Calculated properties

r2SCAN gives an ordered alloy with molybdenum at a site fraction x = 1/16 on the copper sublattice of Cu [Fm-3m, #225] (neutral Im-3m Cu15Mo cell, [110] uniaxial tensile loading, all other stresses relaxed to zero) (remark: not checked against measurements; run without spin, though a magnetic state lies lower at the highest stress; earlier instabilities weren't tested) an ideal tensile strength (first maximum of the true stress) of 4.70 GPa, an engineering tensile strain at peak stress of 6.9 % and a change in ideal tensile strength relative to the pure host of -13.5 %.